1. bare (110) surface of RuAl, ordered monolayer of the phosphonic acid C12H27O3P (R-PO(OH)2 → RPO3H* + ½ H2, R = dodecyl), molecules packed at 3.99 per nm², 1 to a cell: rev-vdW-DF2 (remark: this kind of calculation missed its lab check; r2SCAN+rVV10's magnetism here may be an artefact; such tilts were far too large) off-normal tilt of the molecular chains 45 degrees